DFT results

Cu2TeBr6 [R-3], sheet, 1 layer by LDA → mean electron effective mass 0.40 electron masses
CdCsF₅K₂ [Immm] by PBEsol → mean electron effective mass 0.53 electron masses
Sr2TeH2 [I4/mmm] by r2SCAN+D3(BJ)-ATM+SOC (remark: doubtful) → mean electron effective mass 0.41 electron masses
CdCl₆CsSc [P312] by LDA → mean electron effective mass 1.31 electron masses
Ga₂O₇Si₂ [P2₁/c] by r2SCAN+D3(BJ) → mean electron effective mass 0.40 electron masses
Br₃Cl₃PtRa [Cm] by PBEsol (remark: doubtful) → mean electron effective mass 0.44 electron masses
MgBeSe2 [I-42d] by r2SCAN → mean electron effective mass 0.38 electron masses
CdI2-type silicon disulfide, ultrathin sheet, thickness of 2 layers by PBEsol → mean electron effective mass 0.26 electron masses
AgO₈P₃ [C2/m] by mBEEF → mean electron effective mass 0.60 electron masses
AgLa₂OP₂ [C2/m] by r2SCAN+D3(BJ) → mean electron effective mass 0.34 electron masses
MgSi2O5 [Cmcm] by r2SCAN+D3(BJ)-ATM → mean electron effective mass 0.45 electron masses
Cs₂H₂S₄Th [P1̄] by r2SCAN+SOC (remark: doubtful) → mean electron effective mass 0.85 electron masses
As₃Fr₂ [Fmmm] by PBEsol (remark: doubtful: the gap is so narrow that the bands may be inverted) → mean electron effective mass 0.35 electron masses
MgPb₄Se₅ [C2/m] by PBEsol → mean electron effective mass 0.19 electron masses
Br₆CsK₄Rb [C2/m] by EV93 → mean electron effective mass 0.42 electron masses
Ag₆NbSbSe₆Te₂ [R3m] by r2SCAN → mean electron effective mass 0.74 electron masses
Cd₃O₂S [Cc] by r2SCAN → mean electron effective mass 0.08 electron masses
AsBa₂BiZn [P2₁/m] by r2SCAN → mean electron effective mass 0.24 electron masses
Br₆Ge₂Pb [C2/m] by HISS → mean electron effective mass 0.41 electron masses
InS₆Sb₃ [P2₁/m], ultrathin sheet, 1-layer by rVV10 → mean electron effective mass 0.40 electron masses
Ag2AlGaS4 [I-4] by PBEsol → mean electron effective mass 0.18 electron masses
SbScSe₂Te [Cm] by r2SCAN+D3(BJ) → mean electron effective mass 0.52 electron masses
MoS₆SrW [C2] by r2SCAN → mean electron effective mass 0.55 electron masses
CsRbS₄Sn₂Sr [Cm] by r2SCAN → mean electron effective mass 0.43 electron masses